A15 V3Ga / r2SCAN / NN V–V separation: 2.41 Å / V–Ga nearest-neighbor distance: 2.69 Å
Sr4CaYCu4Ga2O14 in C2 / r2SCAN / Ga–O nearest-neighbor distance: 1.84 Å / Cu–O nearest-neighbor distance: 1.90 Å / Y–O nearest-neighbor distance: 2.37 Å / Ca–O nearest-neighbor distance: 2.41 Å / Sr–O nearest-neighbor distance: 2.45 Å
Sc2Zr2Ir3 in R-3m / r2SCAN / Zr–Ir nearest-neighbor distance: 2.74 Å / Sc–Ir nearest-neighbor distance: 2.77 Å
Cd3NpO6 in R-3 / r2SCAN+U / Np–O nearest-neighbor distance: 2.07 Å / Cd–O nearest-neighbor distance: 2.22 Å
MgCoRh2 in P4/mmm / r2SCAN / Co–Rh nearest-neighbor distance: 2.56 Å / Mg–Rh nearest-neighbor distance: 2.70 Å
Rb3U2NpO9 in P-3m1 / r2SCAN+U / Np–O nearest-neighbor distance: 2.16 Å / U–O nearest-neighbor distance: 2.17 Å / Rb–O nearest-neighbor distance: 3.06 Å
NaPm(SO4)2 in P21/m / r2SCAN / S–O nearest-neighbor distance: 1.45 Å / Na–O nearest-neighbor distance: 2.35 Å / Pm–O nearest-neighbor distance: 2.35 Å
Ti6NbPt5 in P2/m / r2SCAN / Ti–Pt nearest-neighbor distance: 2.63 Å / NN Ti–Ti separation: 2.69 Å / Ti–Nb nearest-neighbor distance: 2.76 Å
Tl3Ho2PuS6 in C2/m / r2SCAN+rVV10 / Ho–S nearest-neighbor distance: 2.73 Å / Pu–S nearest-neighbor distance: 2.79 Å / Tl–S nearest-neighbor distance: 3.19 Å
Ba2Sr2Ca in Immm / r2SCAN / NN Sr–Sr separation: 3.85 Å / Ba–Sr nearest-neighbor distance: 4.05 Å / NN Ca–Ca separation: 4.13 Å
Pt2Zn3Ge2 in P63/mmc / r2SCAN / Pt–Zn nearest-neighbor distance: 2.43 Å / NN Zn–Zn separation: 2.51 Å / Pt–Ge nearest-neighbor distance: 2.65 Å
C6H8N2O in P2_1/c / r2SCAN+rVV10 / H–O nearest-neighbor distance: 0.99 Å / H–N nearest-neighbor distance: 1.02 Å / C–H nearest-neighbor distance: 1.08 Å / C–N nearest-neighbor distance: 1.34 Å
Zr5TiZn4 in P4/mmm / r2SCAN / Zr–Zn nearest-neighbor distance: 2.88 Å / Zr–Ti nearest-neighbor distance: 2.97 Å
cobalt hureaulite (Co5(HPO4)2(PO4)2·4H2O) / r2SCAN+U / H–O nearest-neighbor distance: 0.98 Å / P–O nearest-neighbor distance: 1.52 Å / Co–O nearest-neighbor distance: 2.03 Å
PrAuGe in P6_3mc / r2SCAN / Au–Ge nearest-neighbor distance: 2.59 Å / Pr–Ge nearest-neighbor distance: 3.16 Å
Ba2PdPt in P21/m / r2SCAN / Pd–Pt nearest-neighbor distance: 2.86 Å / Ba–Pd nearest-neighbor distance: 3.26 Å